rev-vdW-DF2 predicts that CsCl-type RuSi [Pm-3m] has an ω_max (no LO–TO splitting) of 460 cm⁻¹, a zero-point energy of 0.044 eV/atom and a vibrational entropy S_vib(298 K), per mol f.u. of 48.9 J/(mol K).
rev-vdW-DF2 gives ZnCl2 [P42/nmc] (remark: has imaginary modes) an ω_max (no LO–TO splitting) of 303 cm⁻¹, a zero-point energy of 0.031 eV/atom and a vibrational entropy S_vib(298 K), per mol f.u. of 110.1 J/(mol K).
rev-vdW-DF2 predicts that Pd6P [P21/c] has an ω_max (no LO–TO splitting) of 396 cm⁻¹, a zero-point energy of 0.029 eV/atom and a vibrational entropy S_vib(298 K), per mol f.u. of 254.0 J/(mol K).
rev-vdW-DF2 gives TaI4 [P-1, no. 2] an ω_max (no LO–TO splitting) of 195 cm⁻¹, a zero-point energy of 0.017 eV/atom and a vibrational entropy S_vib(298 K), per mol f.u. of 250.7 J/(mol K).
rev-vdW-DF2 predicts that CoP3 [Im-3, no. 204] has an ω_max (no LO–TO splitting) of 466 cm⁻¹, a zero-point energy of 0.060 eV/atom and a vibrational entropy S_vib(298 K), per mol f.u. of 71.0 J/(mol K).
rev-vdW-DF2 predicts that red ZnP2 has an ω_max (no LO–TO splitting) of 460 cm⁻¹, a zero-point energy of 0.047 eV/atom and a vibrational entropy S_vib(298 K), per mol f.u. of 77.0 J/(mol K).
rev-vdW-DF2 predicts that Ru4Si3 [Pnma, no. 62] has an ω_max (no LO–TO splitting) of 408 cm⁻¹, a zero-point energy of 0.043 eV/atom and a vibrational entropy S_vib(298 K), per mol f.u. of 182.4 J/(mol K).
rev-vdW-DF2 gives CdI2-type CoBr2 (remark: open d shells are described poorly without a U) an ω_max (no LO–TO splitting) of 195 cm⁻¹, a zero-point energy of 0.022 eV/atom and a vibrational entropy S_vib(298 K), per mol f.u. of 125.1 J/(mol K).
rev-vdW-DF2 predicts that CdI2-type VI2 [P-3m1] (remark: open d shells are described poorly without a U) has an ω_max (no LO–TO splitting) of 216 cm⁻¹, a zero-point energy of 0.022 eV/atom and a vibrational entropy S_vib(298 K), per mol f.u. of 126.6 J/(mol K).
rev-vdW-DF2 gives beta-HfF4 (remark: has imaginary modes) an ω_max (no LO–TO splitting) of 687 cm⁻¹, a zero-point energy of 0.053 eV/atom and a vibrational entropy S_vib(298 K), per mol f.u. of 117.4 J/(mol K).
rev-vdW-DF2 predicts that Ti3P-type Ta3Si has an ω_max (no LO–TO splitting) of 417 cm⁻¹, a zero-point energy of 0.035 eV/atom and a vibrational entropy S_vib(298 K), per mol f.u. of 129.2 J/(mol K).
rev-vdW-DF2 gives rocksalt NbC [Fm-3m, no. 225] an ω_max (no LO–TO splitting) of 640 cm⁻¹, a zero-point energy of 0.069 eV/atom and a vibrational entropy S_vib(298 K), per mol f.u. of 37.3 J/(mol K).
rev-vdW-DF2 gives cuprite (Cu2O) an ω_max (no LO–TO splitting) of 625 cm⁻¹, a zero-point energy of 0.049 eV/atom and a vibrational entropy S_vib(298 K), per mol f.u. of 96.8 J/(mol K).
rev-vdW-DF2 predicts that Nb3B2 [P4/mbm] has an ω_max (no LO–TO splitting) of 636 cm⁻¹, a zero-point energy of 0.063 eV/atom and a vibrational entropy S_vib(298 K), per mol f.u. of 92.0 J/(mol K).
rev-vdW-DF2 predicts that NiH [Fm-3m] has an ω_max (no LO–TO splitting) of 876 cm⁻¹, a zero-point energy of 0.077 eV/atom and a vibrational entropy S_vib(298 K), per mol f.u. of 35.9 J/(mol K).
rev-vdW-DF2 gives Mo3B2 [P4/mbm, no. 127] an ω_max (no LO–TO splitting) of 592 cm⁻¹, a zero-point energy of 0.060 eV/atom and a vibrational entropy S_vib(298 K), per mol f.u. of 102.4 J/(mol K).